DFT results

* HfO$_2$ in Pca2$_1$, orthorhombic, W substitutional on Hf, net magnetization 1 μB (q = -3), 0 μB (q = -4): DD-r2SCAN (remark: such values missed their lab check) 0 K emission peak width (FWHM) for capture of a VBM hole by the -4 charge state 0.41 eV
* 4H-CSi, Ge substitutional on Si next to a Si monovacancy, both on k sites of Si, spin moment 2 μB in charge state -2 and 1 μB in charge state -3: HISS (remark: the spin is unsure; the pair isn't bound at some charges; such values missed their lab check) 0 K emission peak width (FWHM) for capture of a VBM hole by the -3 charge state 0.43 eV